Crystal & Symmetry & Case & Method & Remark & Result \\
\hline
tetragonal CoCrPt$_2$ & No. 123 & +4.5% (001) biaxial strain, out-of-plane dimension fixed & r2SCAN+SOC & doubtful: the cells may be in different spin or electronic states, so their differences needn't come from the stated change & mean density of states in a window of roughly ±0.2 eV centred on E$_F$ 0.757 states/eV per atom; highest spin moment of any atom 3.250 μ_B; maximum absolute m$_{orb}$ over all atomic sites 0.058 μ_B \\
In2GaTe2S & P4mm & - & rev-vdW-DF2 & - & mean density of states in a window of roughly ±0.2 eV centred on E$_F$ 0.372 states/eV per atom \\
4H hexagonal Ag & - & - & SCC-DFTB (tight binding) & - & mean density of states in a window of roughly ±0.2 eV centred on E$_F$ 0.342 states/eV per atom; mean Fermi speed 11.54 10⁵ m/s \\
CeCuIn2 & Cmcm & on the lattice of CePdIn2 & GGA-PBEsol & doubtful: the average over energy may be far from the value at the Fermi level itself, and can even change the other way & mean density of states in a window of roughly ±0.2 eV centred on E$_F$ 2.976 states/eV per atom \\